Simulation summary

tetragonal ordered Cd0.8Zn0.2Te in I-4, no. 82 / r²SCAN+rVV10 / heat of formation: -0.5 eV atom⁻¹
CaSn3Te4 in R-3m / r²SCAN+rVV10 / heat of formation: -0.7 eV atom⁻¹
monoclinic LaAu2Al3 in C2/m, no. 12 / r2SCAN / heat of formation: -0.7 eV atom⁻¹
tetragonal Mg16Co15InGe16 in I-42m, no. 121 / r2SCAN / heat of formation: -0.2 eV atom⁻¹
Hg16ZnBe15Te32 in I-4 / HSEsol / heat of formation: -0.4 eV atom⁻¹
HfZr2SnO8 in P2 / r2SCAN / heat of formation: -3.2 eV atom⁻¹
hexagonal ZrNi2Zn3 in P6/mmm, no. 191 / r2SCAN / heat of formation: -0.4 eV atom⁻¹
orthorhombic YTa3N6 in Pnma, no. 62 / r2SCAN / heat of formation: -1.4 eV atom⁻¹